Formula  Symmetry  Case  Method  Remark  Result
AlFe16Si11Ti4  I4/mmm, #139  double counting: fixed, bands: pbesol, kelvin: 600  PBEsol+DMFT at 600 K with a fixed double counting, paramagnetic  -  paramagnet's gap by DMFT 0.0 eV; mass enhancement by DMFT 1.22; electronic heat capacity coefficient γ by DMFT, per formula unit 9.0 mJ/(mol K²); paramagnet's largest lasting local moment along one axis by DMFT 0.04 μB; largest instantaneous local moment along one axis by DMFT 1.59 μB
IrO12Tl6  R-3, #148  -  DFT (r2SCAN)  the magnetic order is undecided  largest atomic moment 1.08 μB; magnetisation 0.14 T; lead of parallel spins over the best other order 1 meV per magnetic atom
CaFeLaO4  P4/nmm, #129  -  r2SCAN+U  -  largest atomic moment 3.80 μB; magnetisation 0.00 T; lead of parallel spins over the best other order -235 meV per magnetic atom
MgNb2Ti  Pm, #6  -  DFT (r2SCAN)  -  volume 18.8 Å³/atom